## amorphous In-Ga oxide (In:Ga = 1:5), O atom (bonded to 1 In and 2 Ga; 2.87 Å from the defect) at interstitial H (charge +1; as a hydroxyl; nearest metals Ga at 2.5 Å, In at 2.6 Å, Ga at 2.6 Å, In at 2.6 Å and Ga at 2.7 Å)
HSE06 on r2SCAN geometries results
remark: such values missed their lab check; a learned potential made the glass
quadrupole coupling C_Q of ¹⁷O: 6.15 MHz

## clean (10-10)-oriented AlN surface, N atom (bonded to 2 C and Hf) of adsorbed HfCp(NMe2)3 (with a ligand detached from its metal), coverage 0.59 per nm²
HSE06 ΔSCF on r2SCAN+rVV10 geometries results
remark: its lab check passed, but had no case like this; partly dissociated, with a bond stretched by over 18%; at best metastable, as a reacted form is lower
core-level N 1s binding-energy shift (relative to the substrate's own line): 1.96 eV

## monoclinic ZrO2 in P21/c, Sr on Zr's site, charge -1, spin 1/2, about C1 symmetry, nucleus: O with 2 Zr at 2.04 to 2.11 Å, 1 O at 2.09 Å and 1 Sr at 2.38 Å, with the most spin
r2SCAN on HSE06 geometries results
remark: this charge is never the stable one
quadrupole coupling eQVzz/h of ¹⁷O: -8.38 MHz
net spin on the atom (in its Voronoi cell): 0.529 electrons

## breaking of the SiH(OH)-SiH2 Si-Si bond of the cyclic cluster SiH(OH)(SiH2)5 by HF2⁻ in water (amorphous silicon modelled as a ring cluster), 3 further explicit waters, etchant at 1 mol/L, associative path
LC-ωPBE-D3(BJ)/SMD//B3LYP-D4 results
remark: this method missed its lab check
Gibbs energy of the reactant complex relative to the separated reactants (25 °C): 23.1 kJ/mol
Gibbs energy of the first transition state relative to the separated reactants (Si-F forms and 2 H transfers, 25 °C): 46.8 kJ/mol
Gibbs energy of the first intermediate relative to the separated reactants (adduct, 25 °C): 39.9 kJ/mol
Gibbs energy of the second transition state relative to the separated reactants (Si-Si breaks, 25 °C): 77.1 kJ/mol
Gibbs energy of the second intermediate relative to the separated reactants (with the bond broken and a new group on the center, 25 °C): 73.5 kJ/mol
Gibbs energy of the third transition state relative to the separated reactants (3 H transfers, 25 °C): 70.4 kJ/mol

## gallium zinc oxide (amorphous, 2 Ga per 1 Zn), metal with a share of the trapped electrons at interstitial H (charge -1; with two electrons trapped on metals)
LAK ΔSCF on r2SCAN geometries results
remark: not checked against measurements; a learned potential made the glass; some sites may ionize in a larger cell; some sites aren't minima in HSE06; most sites include a lasting rearrangement of the glass
scatter (1σ) of the core-level Zn 2p binding-energy shift (over 21 sites where that is Zn): 0.32 eV

## a free-standing (0001) film of 7 cation layers cut from α (corundum, R-3c) Al2O3, indexed on a 4.8 × 4.8 × 13.0 Å cell, 2×2 cell, bare, doped with 2 Ca for Al and 1 O vacancy per 78 Å² cell, dopants in the outermost cation layer
r2SCAN on r2SCAN+rVV10 geometries results
remark: not checked against measurements
solution energy (taking up rock-salt CaO and giving off corundum): 0.324 eV per Ca
change on doping in the vacuum-level step (face near the dopants minus far face): 1.22 eV

## clean (010) surface of β-Ga2O3, F atom (bonded to Ga of the surface) of reacted WF6 (split into F5W (on Ga and O) and F (on Ga)), coverage 0.73 per nm²
PBEsol ΔSCF on r2SCAN+rVV10 geometries results
remark: its lab check passed, but had no case like this; the surface is metastable, as it has a lower form; other products may be lower
core-level F 1s binding energy (from the vacuum level of the adsorbate-free surface, calibrated to one measured line): 689.20 eV

## amorphous HfO2 on an amorphous InGa3Zn2O8 substrate, Ga vacancy with added H (charge -2; 3.0 Å into the amorphous InGa3Zn2O8 from the interface; nearest its centre are H at 0.4 Å, O at 1.2 Å and O at 1.9 Å) in a stack
PBEsol on HSE06 geometries results
remark: atoms' shifts narrowly missed their lab check; one small model of the interface; includes a wider rearrangement of the stack; an unsure alignment
initial-state In 3d binding-energy shift caused by the defect (one atom 3.0 Å from the defect's centre, the lower in value of 2 sorts there): -0.38 eV
initial-state In 3d binding-energy shift caused by the defect (one atom 3.0 Å from the defect's centre, the higher in value of 2 sorts there): -0.05 eV
initial-state O 1s binding-energy shift caused by the defect (one atom 3.0 Å from the defect's centre): 0.39 eV
initial-state O 1s binding-energy shift caused by the defect (one atom 3.1 Å from the defect's centre): 0.17 eV
initial-state In 3d binding-energy shift caused by the defect (one atom 3.2 Å from the defect's centre): -0.42 eV
initial-state O 1s binding-energy shift caused by the defect (one atom 3.2 Å from the defect's centre): 0.08 eV